First-principles data

* Cs2CaCd2S4 [C2/m]: BLYP hole effective mass (harmonic mean over directions) 0.885 m₀
* tetragonal AlHg2CuS4 [I-4, tetragonal]: r2SCAN+D3(BJ)-ATM hole effective mass (harmonic mean over directions) 0.311 m₀
* monoclinic ZnCdCaTe2Se [C2, monoclinic]: r2SCAN+rVV10 hole effective mass (harmonic mean over directions) 1.107 m₀
* rhombohedral Ga4InP2As3 [R3m, rhombohedral]: r2SCAN+rVV10 hole effective mass (harmonic mean over directions) 0.145 m₀
* monoclinic Sr5AsP7 [Cm, monoclinic]: DFT (LDA) hole effective mass (harmonic mean over directions) 0.603 m₀
* LiBeAs [P63mc]: DFT-PBEsol hole effective mass (harmonic mean over directions) 0.228 m₀, G_Hill 63.27 GPa, Hill Young's modulus EH 147.6 GPa, elastic tensor component C11 165.4 GPa, elastic tensor component C12 45.03 GPa
* tetragonal InCuSiTe4 [I-4, tetragonal]: DFT (LDA) hole effective mass (harmonic mean over directions) 0.200 m₀
* Hf3TiRh4Bi4 [P-43m]: DFT-r2SCAN hole effective mass (harmonic mean over directions) 0.324 m₀
* rhombohedral ScAg2NaCl6 [R-3, rhombohedral]: DFT-r2SCAN (remark: doubtful) hole effective mass (harmonic mean over directions) 2.458 m₀
* rhombohedral Mg2Cd3SSe4 [R3m, rhombohedral]: DFT-PBEsol hole effective mass (harmonic mean over directions) 0.325 m₀
* rhombohedral BiTlNa2I6 [R3, rhombohedral]: DFT-PBEsol hole effective mass (harmonic mean over directions) 0.577 m₀, G_Hill 4.23 GPa, Hill Young's modulus EH 11.52 GPa, elastic tensor component C11 18.18 GPa, elastic tensor component C12 11.06 GPa, elastic tensor component C13 11.85 GPa
* monoclinic Ga2InSc2N5 [C2/m, monoclinic]: HISS (remark: doubtful) hole effective mass (harmonic mean over directions) 0.491 m₀
* triclinic Zn2Ge2P2SbAs [P1, triclinic]: DFT-PBEsol hole effective mass (harmonic mean over directions) 0.105 m₀, G_Hill 41.24 GPa, Hill Young's modulus EH 103.4 GPa, highest zone-center phonon frequency of the computed cell 360.1 1/cm, excess enthalpy over a mechanical mixture of Cc ZnGePAs and Cc ZnGePSb 10.84 meV/atom, ν (Hill average) 0.254
* rhombohedral MoZnCdMgO6 [R3, rhombohedral]: DFT-r2SCAN hole effective mass (harmonic mean over directions) 2.017 m₀
* monoclinic Cd2CaCs2Te4 [C2/m, monoclinic]: PBEsol+D3 hole effective mass (harmonic mean over directions) 0.497 m₀
* tetragonal TaScPb2O6 [P4/mmm, tetragonal]: DFT-PBEsol (remark: doubtful) hole effective mass (harmonic mean over directions) 0.487 m₀
* tetragonal Mg2Na2PAs [P4mm, tetragonal]: DFT-PBEsol (remark: doubtful) hole effective mass (harmonic mean over directions) 0.318 m₀
* monoclinic ZnCu2SiO4 [C2/m, monoclinic]: DFT (LDA) (remark: doubtful) hole effective mass (harmonic mean over directions) 2.023 m₀
* orthorhombic Na2LiRbSeS [Imm2, orthorhombic]: r2SCAN+SOC hole effective mass (harmonic mean over directions) 0.930 m₀
* orthorhombic Cd6S5Se [C222, orthorhombic]: DFT-r2SCAN hole effective mass (harmonic mean over directions) 0.331 m₀
* tetragonal YGe2NbO8 [I-4, tetragonal]: DFT-PBEsol (remark: doubtful) hole effective mass (harmonic mean over directions) 1.597 m₀
* monoclinic SnPb5Te6 [C2/m, monoclinic]: DFT (LDA) hole effective mass (harmonic mean over directions) 0.083 m₀
* cubic ordered Mg0.75Hg0.25S [P-43m, cubic]: LMBJ hole effective mass (harmonic mean over directions) 0.749 m₀
* Na2PdO3 [C2/m]: DFT-PBEsol (remark: doubtful) hole effective mass (harmonic mean over directions) 2.034 m₀